ReRu (space group Pmma) | anisotropic Eliashberg theory in PBEsol | critical temperature within the anisotropic Migdal–Eliashberg formalism: 1.8 K
Ir2Pt7B (space group P-6m2) | anisotropic Eliashberg theory in PBEsol | critical temperature within the anisotropic Migdal–Eliashberg formalism: 0.9 K
dibarium nitride (space group R-3m) | anisotropic Eliashberg theory in PBEsol | critical temperature within the anisotropic Migdal–Eliashberg formalism: 1.9 K
NaTl2Bi (space group P4/mmm) | anisotropic Eliashberg theory in PBEsol | critical temperature within the anisotropic Migdal–Eliashberg formalism: 4.5 K
La2TeI2 (space group R-3m) | anisotropic Eliashberg theory in PBEsol | critical temperature within the anisotropic Migdal–Eliashberg formalism: 0.1 K